r2SCAN+rVV10 run on rhombohedral GaSnBi (space group No. 160) finished: bulk modulus K = 56 GPa
DFT-r2SCAN run on rhombohedral Ti₂Ta₂C₃O (space group No. 166) finished: bulk modulus K = 278 GPa
DFT-r2SCAN run on cubic BaCaAlTaO₆ (space group No. 216) finished: bulk modulus K = 177 GPa
DFT-r2SCAN run on hexagonal ordered Ta₀.₅Nb₀.₅N (space group No. 187) finished: bulk modulus K = 347 GPa
DFT-r2SCAN run on Ba4Au3Sn20 (space group R3m) finished: bulk modulus K = 46 GPa
r2SCAN+U run on TiGe2O6 (space group P42/mnm) finished: bulk modulus K = 245 GPa
DFT-r2SCAN run on trigonal SrAlSn (space group No. 164) finished: bulk modulus K = 43 GPa
DFT-r2SCAN run on rhombohedral LaHfN₂ (space group No. 166) finished: bulk modulus K = 195 GPa